Computed values

## IrPd2Zn3 (No. 65)
BEEF-vdW results
total magnetic moment per atom: 0.0 μB/atom